GGA-PBEsol predicts that RbMg4P2As (space group P4/mmm) has a calculated lowest direct bandgap of 1.339 eV.

PET-OMat-S (machine-learned potential) gives SrSnSe2 (space group R-3m) a polycrystalline shear modulus in the Voigt-Reuss-Hill approximation of 25.50 GPa, a Hill Young's modulus EH of 64.06 GPa, a single-crystal elastic constant C11 of 74.00 GPa, a single-crystal elastic constant C12 of 22.91 GPa, a single-crystal elastic constant C13 of 32.88 GPa and a single-crystal elastic constant C33 of 69.16 GPa.

r²SCAN predicts that YTaN2 (space group R-3m, #166) has a V/N of 12 Å³/atom.

mBEEF gives Ca2PtB (space group R3m, #160) (remark: doubtful) a mean Fermi velocity ⟨vF⟩ of 3.631 10⁵ m/s.

GGA-PBEsol predicts that L12 HfPt3 ((001)-plane biaxial strain: -2.25%, cell clamped out of plane) (remark: without LO-TO splitting) has a top zone-centre optical mode of 192 cm-1.

r²SCAN gives CoRuPd2Si2 (space group P-4m2, #115) a ρ of 8.730 g/cm^3, a nearest-neighbor distance averaged over all atoms of 2.372 Å, an average distance between Co and its 8 nearest neighbours of 2.467 Å and an average distance between Ru and its 8 nearest neighbours of 2.467 Å.

HSE gives Mo2Ge (space group P-31m, #162) a formation energy from the elements of 0.4 eV per atom.

WC gives SnCd5Se5Te (space group P3m1, #156) (constrained to the SnGe5Se5Te lattice) a density of states within about 0.4 eV of the Fermi energy of 0.172 states/eV per atom.

LAK gives HfTaAlC (space group P-6m2, #187) (constrained to the TiTaAlC lattice) a density of states within about 0.2 eV of the Fermi energy of 0.288 states/eV per atom.

GGA-PBEsol predicts that TaW3Mo4 (space group Pmmm) (+1.5% biaxial strain in the (100) plane, other dimensions held) has a calculated bandgap energy of 0.0 eV.

r²SCAN predicts that WCo3Al2 (space group P4/mmm, #123) (biaxial ε∥ = +1.5%, (001) plane) has an a-axis length of 2.781 Å, a c lattice constant of 9.255 Å, a ρ of 9.615 g/cm^3, a nearest-neighbor distance averaged over all atoms of 2.470 Å, a shortest Co–X distance (X in the first shell) of 2.438 Å and a d_max from Co to its first coordination shell of 2.887 Å.

r²SCAN predicts that CaPd2As3P (space group Imm2, #44) (remark: doubtful: the cell and its end members may not have kept one structure) has a mixing energy relative to CaPd2P4 and CaPd2As4 in the I4/mmm structure of 12.35 meV/atom.